First-principles data

r2SCAN+rVV10 gives cubic NaCl (100)/orthorhombic BaNb2O6 (021) an interface separation energy of 0.366 J m-2, a d_min (film–substrate) of 2.31 Å and an interface dipole Δ of 0.412 eV.

r2SCAN+rVV10 predicts that P-3m1 PtSe2(0001) on P63/mmc Pm(0001) has an interface separation energy of 2.57 J m-2, a d_min (film–substrate) of 2.93 Å and a work function of PtSe2 minus that of Pm of 1.58 eV.

r2SCAN+rVV10 predicts that cubic ZnS (110)/cubic CuCl (110) has an interface separation energy of 0.869 J m-2, a d_min (film–substrate) of 2.18 Å and an interface dipole Δ of -0.0461 eV.

r2SCAN+rVV10 predicts that trigonal MgBr2 (0001)/rhombohedral Ge4As2Te7 (0001) has an interface separation energy of 0.198 J m-2, a d_min (film–substrate) of 3.76 Å and an interface dipole Δ of -0.0879 eV.

r2SCAN+rVV10 predicts that cubic ZnS (110)/rhombohedral GeTe (11-20) has an interface separation energy of 0.263 J m-2, a d_min (film–substrate) of 2.70 Å and an interface dipole Δ of 0.300 eV.

r2SCAN+rVV10 predicts that R-3m CdCl2(0001) on R-3c NaNO3(0001) has an interface separation energy of 0.128 J m-2, a d_min (film–substrate) of 3.11 Å and an interface dipole Δ of -0.0999 eV.

r2SCAN+rVV10 predicts that cubic SrF2 (110)/tetragonal AlInAs2 (100) [zincblende (110)] has an interface separation energy of 1.13 J m-2, a d_min (film–substrate) of 1.79 Å and an interface dipole Δ of -2.68 eV.

r2SCAN+rVV10 gives hexagonal Tm (10-10)/cubic ZrN (100) an interface separation energy of 2.31 J m-2, a d_min (film–substrate) of 2.32 Å and a work function of Tm minus that of ZrN of 1.42 eV.

r2SCAN+rVV10 gives cubic KF (100)/cubic AlAs (100) an interface separation energy of 0.622 J m-2, a d_min (film–substrate) of 1.74 Å and an interface dipole Δ of -1.72 eV.

r2SCAN+rVV10 predicts that tetragonal NaMgAs (101)/triclinic HfZrO4 (110) [baddeleyite (110)] has an interface separation energy of 1.04 J m-2, a d_min (film–substrate) of 1.96 Å and an interface dipole Δ of 0.0270 eV.

r2SCAN+rVV10 predicts that cubic NbIr3 (100)/cubic BeTe (100), coincidence cell 2 (remark: this method failed a lab check: work of separation) has an interface separation energy of 3.07 J m-2.

r2SCAN+rVV10 predicts that trigonal La2O2S (0001)/trigonal Ac2O3 (0001) has an interface separation energy of 2.08 J m-2, a d_min (film–substrate) of 2.42 Å and an interface dipole Δ of 0.318 eV.